Calculations on K₂RuBr₂F₄ (No. 12) with r2SCAN yield a magnetisation of 0.12 T.
Calculations on Na₂YUTe₄ (No. 10) with r2SCAN+rVV10 yield a magnetisation of 0.14 T.
With r2SCAN+rVV10, we obtain for K₂PuTiTe₄ (No. 10) a magnetisation of 0.26 T.
Calculations on Ni₃VSe₄ (No. 215) with r2SCAN yield a magnetisation of 0.21 T and a spin polarisation at Fermi level of -64 %.
With r2SCAN, we obtain for Sr₂CdRuO₆ (No. 12) a magnetisation of 0.17 T and a spin polarisation at Fermi level of 100 %.
With r2SCAN, we obtain for Cr₃Ga (No. 123) a magnetisation of 0.64 T and a spin polarisation at Fermi level of -67 %.
Calculations on Pd₅Au₂Ga (No. 139) with r2SCAN yield a magnetisation of 0.036 T and a spin polarisation at Fermi level of -36 %.
Calculations on iron diantimonide (No. 58) with r2SCAN yield a magnetisation of 0.076 T and a spin polarisation at Fermi level of 21 %.
Calculations on CdIrCl₆ (No. 5) with r2SCAN+rVV10 yield a magnetisation of 0.060 T and a spin polarisation at Fermi level of -98 %.
Calculations on LiMnF₄ (No. 109) with r2SCAN+U yield a magnetisation of 0.70 T.
Calculations on YCoRh₂B (No. 123) with r2SCAN yield a magnetisation of 0.16 T and a spin polarisation at Fermi level of -84 %.
With r2SCAN+rVV10, we obtain for NH₄ReCl₆ (No. 15) a magnetisation of 0.12 T and a spin polarisation at Fermi level of 100 %.
With r2SCAN, we obtain for Fe₃Pd₁₃ (No. 38) a magnetisation of 0.72 T and a spin polarisation at Fermi level of -61 %.
Calculations on BaEu₂Mn₂O₇ (No. 63) with r2SCAN+U yield a magnetisation of 1.53 T and a spin polarisation at Fermi level of 100 %.
Calculations on RbYPuBr₆ (No. 163) with r2SCAN+rVV10 yield a magnetisation of 0.20 T.
Calculations on KPuSnCl₆ (No. 102) with r2SCAN+U yield a magnetisation of 0.20 T.
With r2SCAN, we obtain for Sc₁₂MgIn₃ (No. 123) a magnetisation of 0.23 T and a spin polarisation at Fermi level of 63 %.
Calculations on LiAgPuBr6 (P-31c) with r2SCAN+rVV10 yield a magnetisation of 0.18 T.
Calculations on VMnAlC (No. 164) with r2SCAN yield a magnetisation of 0.60 T and a spin polarisation at Fermi level of -24 %.
Calculations on Ni2Pt2Cu (Immm) with r2SCAN yield a magnetisation of 0.37 T and a spin polarisation at Fermi level of -53 %.
Calculations on Rb₂BaCr₃F₁₂ (No. 166) with r2SCAN+U yield a magnetisation of 0.40 T and a spin polarisation at Fermi level of 100 %.
With r2SCAN, we obtain for Cs4Tl2O (R-3m) a magnetisation of 0.027 T and a spin polarisation at Fermi level of -89 %.
Calculations on CeVCl₆ (No. 12) with r2SCAN+U+rVV10 yield a magnetisation of 0.17 T and a spin polarisation at Fermi level of 100 %.
With r2SCAN, we obtain for Mn₂VTe₄ (No. 12) a magnetisation of 0.72 T and a spin polarisation at Fermi level of 97 %.